| Crystal | Space group | System | Functional | Remark | Result |
|---|---|---|---|---|---|
| NbSnS3Se | Pm | - | r2SCAN+rVV10 | - | density of states within about 0.2 eV of the Fermi level 0.418 states/eV per atom |
| rhombohedral Cd₃Hg₂S₄Te | R3m, no. 160 | biaxially strained by +2.25% in the (10-10) plane | DFT (PBEsol) | - | energy relative to the unstrained cell 5.516 meV/atom; mean in-plane stress, positive in tension 1.612 GPa |
| tetragonal FeTlAg₂S₄ | I-4, no. 82 | - | PET-OMat-S (machine-learned potential) | - | volume 23.6 Å³/atom |
| monoclinic Ga₂AgS₃Br | Cm, no. 8 | - | DFT-LDA | - | calculated band gap 1.13 eV |
| cubic ZnPtVLi | F-43m, no. 216 | - | PET-OMat-S+D3(BJ) (machine-learned potential) | - | formation energy -0.41 eV/atom |
| orthorhombic Al₄Ga₂LuP₇ | Imm2, no. 44 | pressure: 1 GPa | CHGNet 0.3.0 (machine-learned potential) | - | volume 21.5 Å³/atom |
| rhombohedral RhRbS₂ | R3m, no. 160 | - | BEEF-vdW | - | volume 22.0 Å³/atom |
| CrPtF6 | P-1 | on the lattice of CuPtF6 | r2SCAN meta-GGA | - | transverse speed of sound in a polycrystal 2.169 km/s; elastic Debye temperature 312.6 K |
| rhombohedral Sn₆Ge₃Si₅ | R3m, no. 160 | - | r2SCAN meta-GGA | - | volume 26.8 Å³/atom |
| tetragonal NbZr₄N₄ | I4/m, no. 87 | - | DFT (PBEsol) | - | volume 12.7 Å³/atom |
| tetragonal Al₂CuAgS₄ | I-42m, no. 121 | - | DFT-LDA | doubtful: it includes the strain energy of another functional's geometry | formation energy -0.86 eV/atom |
| cubic Fe₄ReV | F-43m, no. 216 | - | r2SCAN meta-GGA | - | density of states within about 0.2 eV of the Fermi level 0.946 states/eV per atom; spin polarisation near the Fermi level -1.11 %; shear modulus (Hill average) 103.6 GPa; Young's modulus (Hill average) 260.4 GPa; elastic constant C11 307.6 GPa; elastic constant C12 114.1 GPa |
| tetragonal Gd₃S₂F₄ | I4/mmm, no. 139 | - | HSE06 hybrid DFT | - | volume 16.6 Å³/atom |
| tetragonal RuKF₂Cl₂ | P4/mmm, no. 123 | - | MACE-MPA-0 (machine-learned potential) | - | lowest optical phonon at the zone centre (negative if imaginary) 30.55 cm⁻¹ |
| orthorhombic SnMg₃Ag₂Zr₂ | Fmmm, no. 69 | - | DFT (PBEsol) | - | bulk modulus 82 GPa |
| tetragonal Ni₂Mo₂W | I4mm, no. 107 | - | r2SCAN meta-GGA | - | density 12.01 g/cm³; mean distance to the nearest neighbour 2.560 Å; lattice constant a 3.128 Å; lattice constant c 13.94 Å; mean distance from the Ni site to its 14 nearest neighbours 2.735 Å |